Computed values

- LaZn3Ga in No. 107: r²SCAN near-Fermi-level density of states (DOS, window half-width ≈ 0.2 eV) 0.379 states/eV per atom, free-carrier plasma energy averaged over all directions 5.377 eV, Drude plasma frequency for light polarized in the basal plane 5.289 eV, ωp ∥ c 5.549 eV, orientationally averaged ρλ figure of merit 13.67 10⁻¹⁶ Ω m², (ρλ)_ab 13.95 10⁻¹⁶ Ω m²
- NbSi2C3 in No. 119: MS1 near-Fermi-level density of states (DOS, window half-width ≈ 0.2 eV) 0.453 states/eV per atom
- Hf4Mn in No. 87: vdW-DF-cx near-Fermi-level density of states (DOS, window half-width ≈ 0.2 eV) 0.961 states/eV per atom
- Y2LaNi in No. 99: PBEsol near-Fermi-level density of states (DOS, window half-width ≈ 0.2 eV) 1.508 states/eV per atom, average electron speed at the Fermi level 2.525 10⁵ m/s, G_Hill 15.24 GPa, Young's modulus E in the Hill approximation 41.41 GPa, elastic stiffness constant C11 86.04 GPa, elastic stiffness constant C12 32.52 GPa
- Sc2AlO in No. 194: r²SCAN near-Fermi-level density of states (DOS, window half-width ≈ 0.2 eV) 0.407 states/eV per atom
- Ta4AlSi in No. 97: rSCAN near-Fermi-level density of states (DOS, window half-width ≈ 0.2 eV) 0.576 states/eV per atom
- D03 trimanganese silicide, -2.4% uniaxial strain along [001]: AM05 near-Fermi-level density of states (DOS, window half-width ≈ 0.2 eV) 1.105 states/eV per atom, average electron speed at the Fermi level 1.731 10⁵ m/s, spin polarization around the Fermi energy 62.17 %, largest single-site spin moment (m_max) 1.982 μ_B, energy relative to the unstrained structure 4.019 meV/atom, σ (uniaxial, tension positive) -4.714 GPa; vs measured: unstrained Mn3Si (DO3, Fm-3m): ordered moment = 0.19 μB (for Mn, A,C site)
- CaAu5 in No. 191: PBEsol+SOC near-Fermi-level density of states (DOS, window half-width ≈ 0.2 eV) 0.327 states/eV per atom
- TaMo3 in P4/mmm: rSCAN near-Fermi-level density of states (DOS, window half-width ≈ 0.2 eV) 0.484 states/eV per atom, average electron speed at the Fermi level 6.928 10⁵ m/s
- MnNi2Ga in No. 123: r²SCAN near-Fermi-level density of states (DOS, window half-width ≈ 0.2 eV) 0.333 states/eV per atom, average electron speed at the Fermi level 5.565 10⁵ m/s, spin polarization around the Fermi energy -19.79 %, largest single-site spin moment (m_max) 3.736 μ_B; vs measured: MnNi2Ga (L2_1, Fm-3m): ordered moment = 3.86 μB (for Mn)
- MgScSn2 in No. 123: MS-B86bl near-Fermi-level density of states (DOS, window half-width ≈ 0.2 eV) 0.519 states/eV per atom
- MoAlB4 in No. 191: WC near-Fermi-level density of states (DOS, window half-width ≈ 0.2 eV) 0.384 states/eV per atom
- Pb2GeSi2 in R-3m: TM near-Fermi-level density of states (DOS, window half-width ≈ 0.2 eV) 0.301 states/eV per atom
- Co7Ag in Fm-3m: HSE06 near-Fermi-level density of states (DOS, window half-width ≈ 0.2 eV) 0.309 states/eV per atom, spin polarization around the Fermi energy -22.89 %, largest single-site spin moment (m_max) 2.186 μ_B
- ZrCuGe in P4/nmm: OFR2 near-Fermi-level density of states (DOS, window half-width ≈ 0.2 eV) 0.393 states/eV per atom
- TiPtGe in No. 187: r²SCAN near-Fermi-level density of states (DOS, window half-width ≈ 0.2 eV) 0.431 states/eV per atom, average electron speed at the Fermi level 3.096 10⁵ m/s, free-carrier plasma energy averaged over all directions 2.803 eV, Drude plasma frequency for light polarized in the basal plane 2.409 eV, ωp ∥ c 3.459 eV, orientationally averaged ρλ figure of merit 22.59 10⁻¹⁶ Ω m²